DFT results

a Ta2SnSe4(100) slab [Imm2, orthorhombic] (film 8.5 angstroms in thickness) was studied in HSE06, where its density of states within about 0.2 eV of the Fermi energy equals 0.303 states/eV per atom.

Ni4CuAg2 [Cmcm, orthorhombic] was studied in r2SCAN, where its calculated density equals 9.677 g cm⁻³, its average distance from each atom to its closest neighbor equals 2.485 Å, its a equals 3.685 Å, its b lattice parameter equals 25.75 Å, its unit-cell edge length c equals 3.719 Å and its Cu–neighbour distance averaged over the 12 closest atoms equals 2.677 Å.